Crystal & Space group & Functional & Theoretical electronic band gap [eV] & experiment \\
\hline
MnBa$_{2}$S$_{4}$ & Pnma, #62 & HSE06 & 0.0 & - \\
Ga$_{2}$Ag$_{5}$Ca$_{2}$ & P4/mmm, #123 & r2SCAN & 0.0 & - \\
SnSb$_{4}$Se$_{7}$ & P-3m1, #164 & HSE06 & 0.3 & - \\
Ba6AsSe3S2 & C2/m & HSE06 & 1.2 & - \\
Sr2Ni3Sb4 & P-4m2 & r2SCAN & 0.0 & - \\
Cr$_{3}$TeO$_{8}$ & P6$_{3}$mc, #186 & HSE06 & 1.4 & - \\
Na2MgTe2 & Ibam & HSE06 & 3.0 & - \\
Rb$_{2}$BiMoO$_{8}$P & Ibca, #73 & HSE06 & 4.8 & - \\
tin telluride & Cmcm, #63 & HSE06 & 0.2 & SnTe (phase not stated): band gap = 0.3 eV (8e+20 carriers per cm³, 4.2 K, p-type, tunnelling) \\
LiSr$_{2}$AlC$_{4}$N$_{8}$ & C2/c, #15 & HSE06 & 4.8 & - \\
PtC$_{2}$N$_{2}$H$_{8}$Cl$_{2}$ & P-1, #2 & HSE06 & 3.3 & - \\
C$_{18}$H$_{14}$Cl$_{4}$CuN$_{4}$O$_{10}$ & P-1, #2 & HSE06 & 2.1 & - \\